formula, case, method, remark, result
V_N–2H complex near the Al2O3/Al0.25Ga0.75N(0001) interface, "interface 1 (Al2O3 on Ga-polar Al0.25Ga0.75N(0001)), 1.5 Å into the Al0.25Ga0.75N", TASK, one site in one model; the passivant doesn't stay bonded at the defect; the defect moves or rebonds away from this site; an unsure charge correction; its depth differs with its charge; the same calculation in HSE06 missed its lab check, "E(+5/+3) − E_V, with E_V of Al0.25Ga0.75N 1.05 eV"
interstitial H near the interface of Si3N4 on the polar faces of Al0.25Ga0.75N, "Si3N4 side of interface 2 between N-polar Al0.25Ga0.75N(000-1) and amorphous Si3N4, depth 0.1 Å, coordinated by 1 N in the +1 charge state and 1 Si in the -1 state", HISS, one site in one model; includes a wider rearrangement of the stack; its depth differs with its charge; the same calculation in HSE06 missed its lab check, "E(+1/-1) − E_V, with E_V of Al0.25Ga0.75N 3.92 eV"
O vacancy near the SiO2/polar-Al0.25Ga0.75N interfaces, "Al0.25Ga0.75N(000-1)/a-SiO2, N face, interface 2, 4.7 Å into a-SiO2, site coordinated by 2 Si", HISS, one site in one model; its rebonding leaves an atom further out short of a bond; the same calculation in HSE06 missed its lab check, "E(+2/0) − E_V, with E_V of Al0.25Ga0.75N 1.89 eV"